First-principles data

crystal & symmetry & system & theory & result & observed \\
\hline
Fe$_2$Co$_3$Ag$_3$ & P4mm & under uniaxial strain of +0.75% in the [001] direction & PBEsol & lattice parameter along the a axis 3.811 angstrom; lattice parameter c 7.265 angstrom; crystallographic density D$_x$ 9.634 g/cm3; ⟨d$_{NN}$⟩ 2.507 angstrom; shortest bond length from Co to its first coordination sphere 2.394 angstrom; longest Co–neighbour distance in the first coordination sphere 2.729 angstrom & - \\
stishovite (SiO$_2$) & P4$_2$/mnm & - & LDA & lattice parameter along the a axis 4.158 angstrom; lattice parameter c 2.663 angstrom; crystallographic density D$_x$ 4.334 g/cm3; ⟨d$_{NN}$⟩ 1.755 angstrom & a = 4.178 Å (stishovite, 296 K, X-ray diffraction), density 4.28 g/cm³ (stishovite, 298 K, crystallographic) \\
Pb6ZnSe7 & R-3m & +3.6% uniaxial strain along [0001] & PBEsol & lattice parameter along the a axis 4.169 angstrom; lattice parameter c 75.41 angstrom; crystallographic density D$_x$ 8.171 g/cm3; ⟨d$_{NN}$⟩ 2.981 angstrom; shortest bond length from Zn to its first coordination sphere 2.759 angstrom; longest Zn–neighbour distance in the first coordination sphere 2.759 angstrom & - \\
BaAl$_2$ZrO$_6$ & P2$_1$/m & under an applied pressure of 3 GPa & PBEsol & lattice parameter along the a axis 5.284 angstrom; lattice constant b 9.480 angstrom; lattice parameter c 5.329 angstrom; crystallographic density D$_x$ 4.709 g/cm3; ⟨d$_{NN}$⟩ 1.862 angstrom; shortest bond length from O to its first coordination sphere 1.732 angstrom & - \\
H2MnFeO4 & Pmc21 & -1.5% uniaxial strain along [010] & r2SCAN & lattice parameter along the a axis 3.060 angstrom; lattice constant b 4.469 angstrom; lattice parameter c 9.789 angstrom; crystallographic density D$_x$ 4.386 g/cm3; ⟨d$_{NN}$⟩ 1.390 angstrom; shortest bond length from H to its first coordination sphere 0.992 angstrom & - \\
ordered Sn$_{0.1}$Ge$_{0.1}$Si$_{0.8}$ & R3m & - & PBE & lattice parameter along the a axis 3.964 angstrom; lattice parameter c 48.68 angstrom; crystallographic density D$_x$ 3.128 g/cm3; ⟨d$_{NN}$⟩ 2.393 angstrom; shortest bond length from Sn to its first coordination sphere 2.515 angstrom; longest Sn–neighbour distance in the first coordination sphere 2.615 angstrom & - \\
CoVO4 & Cmmm & -1% biaxial strain in the (100) plane & PBE & lattice parameter along the a axis 6.259 angstrom; lattice constant b 6.256 angstrom; lattice parameter c 2.810 angstrom; crystallographic density D$_x$ 5.248 g/cm3; ⟨d$_{NN}$⟩ 1.873 angstrom; shortest bond length from O to its first coordination sphere 1.869 angstrom & - \\
HfGe$_2$SiO$_8$ & Pm & under biaxial strain of -0.8% in the (001) plane & PBEsol & lattice parameter along the a axis 4.429 angstrom; lattice constant b 2.895 angstrom; lattice parameter c 9.075 angstrom; crystallographic density D$_x$ 6.846 g/cm3; ⟨d$_{NN}$⟩ 1.865 angstrom; shortest bond length from Hf to its first coordination sphere 2.007 angstrom & - \\
Al$_3$NPAs & P3m1 & - & PBEsol & lattice parameter along the a axis 3.654 angstrom; lattice parameter c 9.093 angstrom; crystallographic density D$_x$ 3.172 g/cm3 & - \\
ordered In$_{0.75}$Ga$_{0.25}$P$_{0.5}$As$_{0.5}$ & R3m & - & PBE & lattice parameter along the a axis 4.216 angstrom; lattice parameter c 41.37 angstrom; crystallographic density D$_x$ 4.896 g/cm3; ⟨d$_{NN}$⟩ 2.534 angstrom & - \\
Cr$_2$SbTe & P$\bar{6}$m2 & under biaxial strain of -1.2% in the (0001) plane & r2SCAN & lattice parameter along the a axis 4.007 angstrom; lattice parameter c 6.341 angstrom; crystallographic density D$_x$ 6.654 g/cm3; ⟨d$_{NN}$⟩ 2.791 angstrom; shortest bond length from Te to its first coordination sphere 2.832 angstrom; longest Te–neighbour distance in the first coordination sphere 2.832 angstrom & - \\
alpha2-Ti$_3$Al & - & - & r2SCAN & lattice parameter along the a axis 5.753 angstrom; lattice parameter c 4.623 angstrom; crystallographic density D$_x$ 4.276 g/cm3; ⟨d$_{NN}$⟩ 2.817 angstrom; shortest bond length from Ti to its first coordination sphere 2.814 angstrom; longest Ti–neighbour distance in the first coordination sphere 2.939 angstrom & a = 5.78, c = 4.647 Å (α2 (D0_19)), density 4.183 g/cm³ (α2, D0_19) \\